* Rb2Sn2S3 in I213, cubic: hybrid DFT (HSE06) theoretical VBM–CBM gap 1.61 eV
* La2Pd6H in Fm-3m: DFT (r2SCAN) density 10.12 g/cm3, signed distance to the hull of all other phases (positive above) 17 meV atom⁻¹, energy of cohesion 4.60 eV atom⁻¹, electronic density of states at the Fermi level N(E_F) 0.13 per eV per atom
* TiV2C in Cmcm: DFT (r2SCAN) phonon-limited resistivity at 300 K along the most conductive direction (r2SCAN, with any spin-orbit correction) 39.11 μΩ·cm
* CuBe2GaSe4 in I-42m: DFT (r2SCAN) formation energy -0.73 eV atom⁻¹
* lutetium nickelate in Pnma, orthorhombic: r2SCAN with the gap of HSE06, with independent particles extinction coefficient κ of the film at a wavelength of 365 nm 1.39, Re(ñ) of the film at 365 nm 1.80
* ScTeS in Cmcm, orthorhombic: r2SCAN+rVV10 shear modulus 26 GPa, E-modulus 67 GPa
* Ag3Sn in I4/mmm: DFT (r2SCAN) density 9.71 g/cm3, signed distance to the hull of all other phases (positive above) 43 meV atom⁻¹, energy of cohesion 2.91 eV atom⁻¹, electronic density of states at the Fermi level N(E_F) 0.30 per eV per atom; vs measured: Ag3Sn (Cu3Ti type (oP8), Pmmn): density 9.93 g/cm³
* Hg2SnSiP4 in I-4: r2SCAN with spin-orbit coupling overall single-axis fraction of the VBM spin texture (r2SCAN) 50 %, CB-edge spin splitting Δ_c from r2SCAN 0.000 meV, linear spin-splitting coefficient at the conduction band minimum (r2SCAN) 0.12 eV Å, proportion of Rashba-type spin texture at the CB edge calculated with r²SCAN 0.00 %, single-axis share of the spin texture at the conduction band minimum in r²SCAN 50 %, overall weight of one spin axis in the CB-edge spin texture with the r2SCAN meta-GGA 50 %
* Ga2SiTe in I-42d, tetragonal: r2SCAN+rVV10 mean atomic volume 25.5 Å3/atom
* ordered CdSe0.875S0.125 in F-43m, cubic: hybrid DFT (HSE06) mean atomic volume 28.5 Å3/atom
* BiSc4Te3 in R3m, rhombohedral: r2SCAN+rVV10 mean atomic volume 25.6 Å3/atom
* CdBe2Se3 in Cmc21, orthorhombic: r2SCAN+rVV10 shear modulus 36 GPa, E-modulus 92 GPa
* Fe2Ni7 in P-31m, trigonal: DFT (r2SCAN) magnetization M 1.19 μB/atom
* Ca4MgZn(AsO4)4·4H2O in P-1, triclinic: hybrid DFT (HSE06) 300 K lattice thermal conductivity (LTC) along a from the Peierls–Boltzmann equation using HSE06 2.73 W/(m K), lattice thermal conductivity κ_b at 300 K from HSE06 BTE calculations 2.52 W/(m K), c-axis lattice thermal conductivity at 300 K from the Boltzmann transport equation with HSE06 1.99 W/(m K), thermal-conductivity-weighted median phonon mean free path at 300 K from HSE06 BTE calculations 13.3 nm, HSE06-BTE average κ_lat at 300 K with no isotope scattering 2.48 W/(m K), four-phonon scattering rate normalized to the total rate for heat-carrying phonons at 300 K (BTE at the HSE06 level) 14.0 %
* LiTaO2 in P63/mmc: the Bethe-Salpeter equation for an X-ray absorption spectrum (on r2SCAN's bands) Bethe–Salpeter O 1s photoabsorption cross section at the lowest-energy peak 2.57 Mb
* ZnAlAsS in R3m: DFT (r2SCAN) lattice thermal conductivity along the a axis at 300 K from the Boltzmann transport equation with r2SCAN 17.50 W/(m K), b-axis κ_l at T = 300 K obtained by solving the BTE with the r²SCAN functional 17.50 W/(m K), lattice thermal conductivity along the c axis at 300 K (BTE, r2SCAN) 17.58 W/(m K), phonon mean free path at 50% cumulative lattice thermal conductivity at 300 K (BTE, r2SCAN) 180.8 nm, directionally averaged lattice thermal conductivity κ_l at 300 K for a monoisotopic composition (Peierls–Boltzmann equation, r2SCAN) 18.08 W/(m K), relative weight of four-phonon processes in the scattering of heat-conducting phonons at 300 K (r2SCAN Boltzmann transport) 11.5 %